Computed values

Calculations on (NO2)SbF6 (Cmmm, no. 65) with HSE06 with spin-orbit coupling yield a spin splitting at the conduction edge in HSE06 of 0.000 meV, a band gap with spin-orbit coupling in HSE06 of 5.76 eV, a spin splitting at the valence edge in HSE06 of 0.000 meV, a linear coefficient of the valence edge's spin splitting in HSE06 of 0.00 eV Å, a linear coefficient of the conduction edge's spin splitting in HSE06 of 0.00 eV Å and an excess of the least direct gap over the band gap with spin-orbit coupling in HSE06 of 0.06 eV. With HSE06 with spin-orbit coupling, we obtain for Ba3GaSbO7 (I4mm, no. 107) a spin splitting at the conduction edge in HSE06 of 0.000 meV, a band gap with spin-orbit coupling in HSE06 of 2.89 eV, a spin splitting at the valence edge in HSE06 of 0.000 meV, a Rashba coefficient of the valence edge in HSE06 of 0.00 eV Å, a Rashba coefficient of the conduction edge in HSE06 of 0.0333 eV Å and an excess of the least direct gap over the band gap with spin-orbit coupling in HSE06 of 0.34 eV. Calculations on CdSiN2 (Pna2_1, no. 33) with HSE06 with spin-orbit coupling yield a spin splitting at the conduction edge in HSE06 of 0.000 meV, a band gap with spin-orbit coupling in HSE06 of 2.87 eV, a spin splitting at the valence edge in HSE06 of 0.000 meV, a linear coefficient of the valence edge's spin splitting in HSE06 of 0.01 eV Å, a linear coefficient of the conduction edge's spin splitting in HSE06 of 0.01 eV Å and an excess of the least direct gap over the band gap with spin-orbit coupling in HSE06 of 0.54 eV.